Task: estimate the r2SCAN molecular dynamics result for the Ga recoil in GaSb (F-43m, no. 216) (4-fold coordinated by Sb, 144 atoms in the cell, 0 K, knock-on direction ≈3° from [111] and 3° from an outward bond vector, Sb atom 2.6 Å ahead and 0.1 Å off that line) (remark: not checked against measurements; the pseudopotentials are a few % off in the closest collision; from the kinematics of one head-on collision with a free atom).
Answer: minimum xenon ion kinetic energy to reach the recoil threshold for any stable defect 15.1 eV and knock-on threshold Eth (incident electron energy, any stable defect) 329 keV

Q: What does r2SCAN molecular dynamics give for the In recoil in InP (F-43m, no. 216) (PKA bonded to 4 P, 144-atom supercell, 0 K, recoil along [0.34 0.92 -1], 49° from the direction to a bonded neighbor, impact parameter 1.0 Å relative to the In atom 4.0 Å ahead) (remark: not checked against measurements; from the kinematics of one head-on collision with a free atom)?
A: The minimum xenon ion kinetic energy to reach the recoil threshold for any stable defect is 13.8 eV and the knock-on threshold Eth (incident electron energy, any stable defect) is 486 keV.